decomposition of surface-bound H₂O₂ to 2 surface-bound OH fragments on the Mo(110) facet
functional: rev-vdW-DF2
remark: this method missed its lab check; no saddle, as the path falls straight to the products; a reactant or product has no intact minimum
energy of the highest point on the proposed path relative to the gas-phase reactant: -1.93 eV

Ru(0001): SiH₃OC(CH₃)(CHC(CH₃)(O))* -> SiH₂OC(CH₃)(CHC(CH₃)(O))* + H*
functional: rev-vdW-DF2
remark: this method missed its lab check; it probably has a faster way to split; no saddle, as the path falls straight to the products; a reactant or product has no intact minimum
energy of the highest point on the proposed path relative to the gas-phase reactant: -4.19 eV